Computed values

gas-phase reaction MoO2Br2 + SiH3NHSiH3 → MoO(N(SiH3)2)(OH)Br2, second reactant: a molecular model of an imide bridge; surface modeled: silicon nitride
functional: ωB97M-V//ωB97X-D3(BJ)
remark: not checked against measurements
reaction enthalpy ΔH_r (298 K): 9.4 kJ/mol
reaction free energy ΔG at 100 °C and 1 bar: 77.2 kJ/mol
reaction free energy ΔG at 200 °C and 1 bar: 95.5 kJ/mol
reaction free energy ΔG at 300 °C and 1 bar: 113.4 kJ/mol
reaction free energy ΔG at 400 °C and 1 bar: 131.1 kJ/mol